PBEsol on r²SCAN+rVV10 geometries gives an unsupported 8-cation-layer ZrO2 (-101) slab cleaved from the monoclinic P21/c phase (2 × (O → 2 F) per face per cell, cell area 35 Å²) (remark: not checked against measurements) a surface energy (mean of both faces, relative to the crystal and free HF and H2O at 0 K) of -0.45 J/m², an excess energy over the bulk monoclinic (P21/c) polymorph and free HF and H2O molecules at 0 K of -124.3 meV per cation, a surface reaction energy for HF on the bare film, per O swapped for 2 F with H2O eliminated (negative if downhill) of -1.978 eV and an absolute difference in E_vac between the top and bottom surfaces of 0.00 eV.
LDA on r²SCAN+rVV10 geometries gives a free-standing (101) film of 6 cation layers cut from tetragonal (P42/nmc) HfO2 (indexed on a 3.6 × 3.6 × 5.2 Å cell, with 2 H2O taken up on each face per 45 Å² cell) (remark: the same calculation in r2SCAN+rVV10 missed its lab check) a surface energy (mean of both faces, relative to the crystal and free H2O at 0 K) of 0.14 J/m² and a mean H2O uptake energy per molecule, relative to the adsorbate-free film (negative if downhill) of -1.865 eV.
HSE06 on r²SCAN+rVV10 geometries gives an unsupported 6-cation-layer Hf0.5Zr0.5O2 (010) slab cleaved from the monoclinic P21/c phase (cations ordered in alternating Hf and Zr planes, 1 H2O per surface, in-plane cell area 27 Å²) (remark: the same calculation in r2SCAN+rVV10 missed its lab check) a surface energy (mean of both faces, relative to the crystal and free H2O at 0 K) of 0.64 J/m² and a mean H2O uptake energy per molecule, relative to the adsorbate-free film (negative if downhill) of -1.189 eV.